Simulation summary

Compound, Symmetry, Functional, Remark, "E_mix (ref. Cu3BiTe4 and Cu3SbTe4, both I-42m) [meV per atom]"
BiCu6SbTe8, Amm2, HSE06, doubtful: it includes the strain energy of another functional's geometry, 1.030